Calculated properties

Crystal	Symmetry	Case	Functional	Remark	Result
c-silicon	-	Pt_{Si}-Te_{Si}, total magnetic moment 1 μB for q = +1 and 0 μB for q = 0	DFT-HSE06	the spin is unsure; such values missed their lab check	relaxation energy (charge +1, from the geometry of charge 0) 0.19 eV; Huang Rhys factor (charge +1, from the geometry of charge 0) 13; effective phonon energy (charge +1, along the +1/0 configuration coordinate) 14 meV; relaxation energy (charge 0, from the geometry of charge +1) 0.16 eV; Huang Rhys factor (charge 0, from the geometry of charge +1) 13; effective phonon energy (charge 0, along the +1/0 configuration coordinate) 12 meV
4H-SiC	P63mc	vanadium (V, which isn't a vacancy) on Si's site next to interstitial H, on the hexagonal site of Si, net spin 2 μB at charge 0 and 1 μB at charge -1, in a metastable form at charge 0	DD-r²SCAN	a lower electronic state was found; such values missed their lab check	relaxation energy (charge 0, from the geometry of charge -1) 1.73 eV; relaxation energy (charge -1, from the geometry of charge 0) 1.49 eV
hexagonal lanthanum oxide	-	C_{La}, net spin moment: 0 μB for charge -1, 1 μB for charge -2, metastable defect configuration for charge -1	HISS	it has rearranged away from the named sites; one charge is never the lowest (negative U); the same atoms are lower as another defect; from an extrapolated curve; such values missed their lab check	relaxation energy (charge -2, from the geometry of charge -1) 1.32 eV; Huang Rhys factor (charge -2, from the geometry of charge -1) 37
α-alumina	R-3c, #167	F_{O}-V_{O}, total magnetic moment 1 μB for q = +2 and 0 μB for q = +1	DD-r²SCAN	the pair isn't bound at some charges; such values missed their lab check	relaxation energy (charge +2, from the geometry of charge +1) 1.76 eV; Huang Rhys factor (charge +2, from the geometry of charge +1) 28; effective phonon energy (charge +2, along the +2/+1 configuration coordinate) 56 meV; relaxation energy (charge +1, from the geometry of charge +2) 1.67 eV; Huang Rhys factor (charge +1, from the geometry of charge +2) 27; effective phonon energy (charge +1, along the +2/+1 configuration coordinate) 54 meV
monoclinic ZrO2	P21/c	Ag on Zr's site, net spin 0 μB at charge +1 and 1 μB at charge 0	DFT-r2SCAN	the same atoms are lower as another defect; the spin is unsure; one charge is never the lowest (negative U); from an extrapolated curve; such values missed their lab check	relaxation energy (charge +1, from the geometry of charge 0) 2.99 eV
ordered Hf0.5Zr0.5O2	Pc, #7	Si_{Hf}, net spin moment: 0 μB for charge 0, 1 μB for charge -1, metastable defect configuration for charge 0	DD-r²SCAN	such values missed their lab check	relaxation energy (charge 0, from the geometry of charge -1) 2.17 eV; Huang Rhys factor (charge 0, from the geometry of charge -1) 47; effective phonon energy (charge 0, along the 0/-1 configuration coordinate) 43 meV; effective phonon energy (charge -1, along the 0/-1 configuration coordinate) 27 meV
quartz (silica)	P3_221, #154	Hf_{Si}-F_{i}, net spin moment: 1 μB for charge 0, 0 μB for charge -1, metastable defect configuration for charge 0	DFT-r2SCAN	from an extrapolated curve; such values missed their lab check	relaxation energy (charge 0, from the geometry of charge -1) 0.95 eV; Huang Rhys factor (charge 0, from the geometry of charge -1) 23
β-Ga2O3	C2/m	Co on Ga's site, on the Ga site with 6 O neighbours at a mean 2.00 Å, net spin 0 μB at charge 0 and 1 μB at charge -1, in a metastable form at charge -1	HISS	the spin is unsure; a lower electronic state was found; such values missed their lab check	relaxation energy (charge 0, from the geometry of charge -1) 1.53 eV; Huang Rhys factor (charge 0, from the geometry of charge -1) 26; effective phonon energy (charge 0, along the 0/-1 configuration coordinate) 54 meV; relaxation energy (charge -1, from the geometry of charge 0) 1.51 eV; Huang Rhys factor (charge -1, from the geometry of charge 0) 30; effective phonon energy (charge -1, along the 0/-1 configuration coordinate) 46 meV
hexagonal gallium nitride	-	Be_{Ga}-Ca_{Ga}, total magnetic moment 1 μB for q = -1 and 0 μB for q = -2	DFT-HSE06	the pair isn't bound at some charges; such values missed their lab check	relaxation energy (charge -1, from the geometry of charge -2) 0.63 eV; Huang Rhys factor (charge -1, from the geometry of charge -2) 14; effective phonon energy (charge -1, along the -1/-2 configuration coordinate) 38 meV; relaxation energy (charge -2, from the geometry of charge -1) 0.68 eV; Huang Rhys factor (charge -2, from the geometry of charge -1) 15; effective phonon energy (charge -2, along the -1/-2 configuration coordinate) 40 meV
w-aluminum nitride	-	Ca_{Al}-H_{i}, total magnetic moment 1 μB for q = +1 and 0 μB for q = 0	DFT-HSE06	such values missed their lab check	relaxation energy (charge +1, from the geometry of charge 0) 0.68 eV; Huang Rhys factor (charge +1, from the geometry of charge 0) 12; effective phonon energy (charge +1, along the +1/0 configuration coordinate) 47 meV; relaxation energy (charge 0, from the geometry of charge +1) 0.84 eV; Huang Rhys factor (charge 0, from the geometry of charge +1) 14; effective phonon energy (charge 0, along the +1/0 configuration coordinate) 51 meV
bixbyite In2O3	Ia-3	Ga on In's site next to a vacancy of In, on the In site with 6 O neighbours at a mean 2.19 Å and the In site with 6 O neighbours at a mean 2.19 Å, net spin 2 μB at charge +1 and 1 μB at charge 0	DD-r²SCAN	the same atoms are lower as another defect; such values missed their lab check	relaxation energy (charge +1, from the geometry of charge 0) 1.07 eV; Huang Rhys factor (charge +1, from the geometry of charge 0) 34; effective phonon energy (charge +1, along the +1/0 configuration coordinate) 28 meV; relaxation energy (charge 0, from the geometry of charge +1) 1.18 eV; Huang Rhys factor (charge 0, from the geometry of charge +1) 34; effective phonon energy (charge 0, along the +1/0 configuration coordinate) 31 meV
monoclinic hafnium oxide	-	Y_{Hf}-V_{O}, O site in a shell of 3 Hf, mean radius 2.08 Å, charge states -1 and -2 with net moments of 0 μB and 1 μB respectively	DFT-r2SCAN	the pair isn't bound at some charges; one charge would lose its carrier to a band; from an extrapolated curve; such values missed their lab check	relaxation energy (charge -2, from the geometry of charge -1) 0.62 eV; Huang Rhys factor (charge -2, from the geometry of charge -1) 15
rutile germanium dioxide	P4_2/mnm, #136	Ag_{Ge}, total magnetic moment 2 μB for q = -1 and 1 μB for q = -2	DFT-r2SCAN	such values missed their lab check	relaxation energy (charge -1, from the geometry of charge -2) 0.82 eV; Huang Rhys factor (charge -1, from the geometry of charge -2) 12; effective phonon energy (charge -1, along the -1/-2 configuration coordinate) 58 meV; relaxation energy (charge -2, from the geometry of charge -1) 0.77 eV; Huang Rhys factor (charge -2, from the geometry of charge -1) 12; effective phonon energy (charge -2, along the -1/-2 configuration coordinate) 56 meV
beta-silicon nitride	-	Si_{N}-H_{i}, N site type: 3 × Si at mean 1.74 Å, spin polarization 0 μB at q = +2 and 1 μB at q = +1, metastable minimum used for q = +2	HISS	one charge is never the lowest (negative U); the pair isn't bound at some charges; such values missed their lab check	relaxation energy (charge +2, from the geometry of charge +1) 1.56 eV; Huang Rhys factor (charge +2, from the geometry of charge +1) 32; effective phonon energy (charge +2, along the +2/+1 configuration coordinate) 44 meV; relaxation energy (charge +1, from the geometry of charge +2) 1.87 eV; Huang Rhys factor (charge +1, from the geometry of charge +2) 43; effective phonon energy (charge +1, along the +2/+1 configuration coordinate) 41 meV
cubic gallium arsenide	-	Ga_{As}-V_{As}, net spin moment: 1 μB for charge -2, 0 μB for charge -3, metastable defect configuration for charge -2	DFT-r2SCAN	one charge is never the lowest (negative U); the same atoms are lower as another defect; such values missed their lab check	relaxation energy (charge -2, from the geometry of charge -3) 0.12 eV; Huang Rhys factor (charge -2, from the geometry of charge -3) 9.2; effective phonon energy (charge -2, along the -2/-3 configuration coordinate) 12 meV; relaxation energy (charge -3, from the geometry of charge -2) 0.16 eV; Huang Rhys factor (charge -3, from the geometry of charge -2) 11; effective phonon energy (charge -3, along the -2/-3 configuration coordinate) 14 meV
cubic yttrium oxide	-	Bi_{Y}, Y site in a shell of 6 O, mean radius 2.28 Å, charge states +2 and +1 with net moments of 0 μB and 1 μB respectively	DD-r²SCAN	one charge is never the lowest (negative U); such values missed their lab check	relaxation energy (charge +2, from the geometry of charge +1) 1.40 eV; Huang Rhys factor (charge +2, from the geometry of charge +1) 22; effective phonon energy (charge +2, along the +2/+1 configuration coordinate) 61 meV; relaxation energy (charge +1, from the geometry of charge +2) 1.49 eV; Huang Rhys factor (charge +1, from the geometry of charge +2) 25; effective phonon energy (charge +1, along the +2/+1 configuration coordinate) 56 meV
zinc-blende Si0.5Ge0.5	-	P_{Si}-V_{Si}, chemically ordered alloy, total spin moment of 1 μ_B in the -2 charge state and 0 μ_B in the -3 charge state	HISS	the same atoms are lower as another defect; such values missed their lab check	relaxation energy (charge -2, from the geometry of charge -3) 0.15 eV; Huang Rhys factor (charge -2, from the geometry of charge -3) 10; effective phonon energy (charge -2, along the -2/-3 configuration coordinate) 14 meV; relaxation energy (charge -3, from the geometry of charge -2) 0.15 eV; Huang Rhys factor (charge -3, from the geometry of charge -2) 11; effective phonon energy (charge -3, along the -2/-3 configuration coordinate) 14 meV
rutile titanium dioxide	-	Os_{Ti}, total magnetic moment 3 μB for q = +1 and 2 μB for q = 0	DFT-r2SCAN	depends on the cell's size; from an extrapolated curve; such values missed their lab check	relaxation energy (charge 0, from the geometry of charge +1) 0.69 eV; Huang Rhys factor (charge 0, from the geometry of charge +1) 16
InGaZnO4	P2/m	N on O's site next to a vacancy of Zn, with its cations ordered, on the O site with 2 Ga + 2 Zn neighbours at a mean 1.99 Å, net spin 1 μB at charge +2 and 2 μB at charge +1, in a metastable form at charge +2	DD-r²SCAN	the same atoms are lower as another defect; such values missed their lab check	relaxation energy (charge +2, from the geometry of charge +1) 1.65 eV; Huang Rhys factor (charge +2, from the geometry of charge +1) 68; effective phonon energy (charge +2, along the +2/+1 configuration coordinate) 22 meV; relaxation energy (charge +1, from the geometry of charge +2) 1.93 eV; Huang Rhys factor (charge +1, from the geometry of charge +2) 68; effective phonon energy (charge +1, along the +2/+1 configuration coordinate) 26 meV
HfSiO4 (hafnium silicate)	I4_1/amd, #141	Ni_{Hf}, total magnetic moment 2 μB for q = -2 and 1 μB for q = -3	HISS	such values missed their lab check	relaxation energy (charge -2, from the geometry of charge -3) 1.09 eV; Huang Rhys factor (charge -2, from the geometry of charge -3) 25; effective phonon energy (charge -2, along the -2/-3 configuration coordinate) 37 meV; relaxation energy (charge -3, from the geometry of charge -2) 1.24 eV; Huang Rhys factor (charge -3, from the geometry of charge -2) 36; effective phonon energy (charge -3, along the -2/-3 configuration coordinate) 28 meV
zinc-blende gallium phosphide	-	Ta_{Ga}, total magnetic moment 1 μB for q = +1 and 2 μB for q = 0	DFT-r2SCAN	such values missed their lab check	relaxation energy (charge +1, from the geometry of charge 0) 0.10 eV; Huang Rhys factor (charge +1, from the geometry of charge 0) 3.8; effective phonon energy (charge +1, along the +1/0 configuration coordinate) 23 meV; relaxation energy (charge 0, from the geometry of charge +1) 0.10 eV; Huang Rhys factor (charge 0, from the geometry of charge +1) 3.8; effective phonon energy (charge 0, along the +1/0 configuration coordinate) 24 meV
diamond (carbon)	-	Ag_{C}, total magnetic moment 2 μB for q = -1 and 1 μB for q = -2	DFT-r2SCAN	the spin is unsure; such values missed their lab check	relaxation energy (charge -1, from the geometry of charge -2) 0.10 eV; Huang Rhys factor (charge -1, from the geometry of charge -2) 2.7; effective phonon energy (charge -1, along the -1/-2 configuration coordinate) 39 meV; relaxation energy (charge -2, from the geometry of charge -1) 0.10 eV; Huang Rhys factor (charge -2, from the geometry of charge -1) 2.5; effective phonon energy (charge -2, along the -1/-2 configuration coordinate) 40 meV
wurtzite zinc oxide	P6_3mc, #186	Fe_{Zn}, total magnetic moment 5 μB for q = +1 and 4 μB for q = 0	DFT-HSE06	from an extrapolated curve; such values missed their lab check	relaxation energy (charge 0, from the geometry of charge +1) 0.90 eV; Huang Rhys factor (charge 0, from the geometry of charge +1) 16